Simulation summary

orthorhombic Zr2ZnC [Cmcm]
functional: BEEF-vdW
remark: doubtful: it includes the strain energy of another functional's geometry
E_form: -0.63 eV atom⁻¹

tetragonal InGa3 [P4mm], Mg replacing In (MgIn), 1/8 substitution
functional: vdW-DF-cx
remark: doubtful
mean density of states in a window of roughly ±0.4 eV centred on E_F: 0.383 states/eV per atom

monoclinic Y6AuAg5 [P2/m], Zn replacing Au (ZnAu), 1/4 substitution
functional: DFT (PBEsol)
ΔE_sub: 1.07 eV

rhombohedral Zn5SSe3Te [R3m], (11-20) surface, thickness t = 4.0 Å
functional: r2SCAN meta-GGA
calculated VBM–CBM gap: 3.00 eV